Within r²SCAN, tungsten monocarbide (P-6m2) (WC-type structure, in biaxial tension in (10-10), equal strains in the plane, free along its normal) is found to have a biaxial elastic modulus M at small strain of 925 GPa.